First-principles data

1. Ni6IrZn (P4/mmm): DFT-r2SCAN atomic volume 11.3 Å³/atom
2. Ra<sub>2</sub>InO<sub>3</sub>F (No. 129): DFT-r2SCAN atomic volume 18.4 Å³/atom
3. Y3Ag3Ge2Si (P-62m): DFT-r2SCAN atomic volume 20.4 Å³/atom
4. Ba<sub>2</sub>MnIrO<sub>6</sub> (No. 225): r²SCAN+U atomic volume 13.6 Å³/atom
5. Fr2Pt3S4 (Fmmm): r²SCAN+rVV10 atomic volume 27.1 Å³/atom
6. Ca5Sb2As2 (Cmce): r²SCAN+rVV10 atomic volume 27.4 Å³/atom
7. Sc<sub>6</sub>BiAs<sub>2</sub>Te<sub>3</sub> (No. 12): DFT-r2SCAN atomic volume 24.1 Å³/atom
8. TiV<sub>2</sub>Mo<sub>6</sub> (No. 12): DFT-r2SCAN atomic volume 15.1 Å³/atom
9. Rb<sub>3</sub>MnNp<sub>2</sub>Te<sub>6</sub> (No. 12): r²SCAN+rVV10 atomic volume 36.6 Å³/atom
10. MgZrS<sub>3</sub> (No. 11): DFT-r2SCAN atomic volume 21.5 Å³/atom
11. ScHfFeRu (F-43m): DFT-r2SCAN atomic volume 16.0 Å³/atom
12. monoclinic lithium hexafluoroaluminate: DFT-r2SCAN atomic volume 9.6 Å³/atom
13. Ti2Rh5Ir (Amm2): DFT-r2SCAN atomic volume 14.1 Å³/atom
14. AuInTe<sub>2</sub> (No. 2): r²SCAN+rVV10 atomic volume 31.8 Å³/atom
15. Ta<sub>3</sub>W (No. 123): DFT-r2SCAN atomic volume 17.4 Å³/atom
16. InAs2Se6 (C2/c): r²SCAN+rVV10 atomic volume 30.6 Å³/atom